[r2SCAN] orthorhombic ordered TiGa1.5Al0.5 (space group Cmmm): states at the Fermi level = 0.36 per eV per atom
[r2SCAN] Na2Ca3PuO6 (space group C2/m): energy above hull = 1 meV/atom, cohesive energy = 5.30 eV/atom, density = 5.13 g/cm³, formation energy with spin-orbit coupling = -2.921 eV/atom
[r2SCAN] tetragonal BaAgSi3 (space group I4mm): energy of formation = -0.20 eV per atom
[r2SCAN] Y2Ir5InGa2 (space group P4/mbm): interband ε2 (3 eV) = 11, interband ε2 (5 eV) = 9.4
[HSE06] calcium ferrite-type CaAl2O4: computed band gap = 6.75 eV
[r2SCAN] monoclinic Ba2AuGa2 (space group C2/c): nearest neighbours (Ga–Ga) = 2.62 Å, nearest neighbours (Au–Ga) = 2.68 Å, nearest neighbours (Ba–Ga) = 3.41 Å
[r2SCAN+U] C-type Ce2O3: energy above hull = 0.0 meV/atom, density = 6.16 g/cm³ [experiment: density = 6.2 g/cm³ (cubic, 298 K)]
[r2SCAN+rVV10] tetragonal Rb2SnI2Br4 (space group I4/mmm): computed band gap = 0.93 eV